Calculations on the (Hf_Ga + Li_Ga) complex in monoclinic gallium oxide (charge 0, spin 1/2, on the Ga site with 6 O at a mean 2.00 Å and the Ga site with 6 O at a mean 2.00 Å, about C1 symmetry, nucleus: Li with 6 O at 1.98 to 2.15 Å, part of the defect, 2.13 Å from the atom with the most spin) with DFT-HSE06 yield a principal ⁷Li hyperfine value (smallest in size) of 3.54 MHz, a principal ⁷Li hyperfine value (middle in size) of -3.89 MHz and a principal ⁷Li hyperfine value (largest in size) of -4.47 MHz.